Computed values

DD-RSH-CAM with spin-orbit coupling run on Zn2Ti3O8 (P-4) finished: calculated DD-RSH-CAM minimum direct gap minus fundamental gap = 0.26 eV
DD-RSH-CAM with spin-orbit coupling run on spinel Y2MgS4 (Fd-3m) finished: calculated DD-RSH-CAM minimum direct gap minus fundamental gap = 0.00 eV
DD-RSH-CAM with spin-orbit coupling run on SrO2 (C2) finished: calculated DD-RSH-CAM minimum direct gap minus fundamental gap = 0.17 eV
DD-RSH-CAM run on Li8TiP4 (P4_2mc) finished: calculated DD-RSH-CAM minimum direct gap minus fundamental gap = 0.00 eV
DD-RSH-CAM run on AlPO4 (P4_2/mmc) finished: calculated DD-RSH-CAM minimum direct gap minus fundamental gap = 0.10 eV
DD-RSH-CAM run on MgS (I4/mcm) finished: calculated DD-RSH-CAM minimum direct gap minus fundamental gap = 0.00 eV
DD-RSH-CAM run on LiTmO2 (I4_1/amd) (remark: 4f levels left out) finished: calculated DD-RSH-CAM minimum direct gap minus fundamental gap = 0.03 eV
DD-RSH-CAM with spin-orbit coupling run on Bi2O3 (P3_121) finished: calculated DD-RSH-CAM minimum direct gap minus fundamental gap = 0.14 eV
DD-RSH-CAM with spin-orbit coupling run on Ba2TiO4 (I4/mmm) finished: calculated DD-RSH-CAM minimum direct gap minus fundamental gap = 0.11 eV
DD-RSH-CAM run on KClO3 phase II (R3m) finished: calculated DD-RSH-CAM minimum direct gap minus fundamental gap = 0.00 eV
DD-RSH-CAM with spin-orbit coupling run on NbO(PO4) (P-1) finished: calculated DD-RSH-CAM minimum direct gap minus fundamental gap = 0.09 eV
DD-RSH-CAM with spin-orbit coupling run on YAl(BO3)2 (P6_3/m) finished: calculated DD-RSH-CAM minimum direct gap minus fundamental gap = 0.01 eV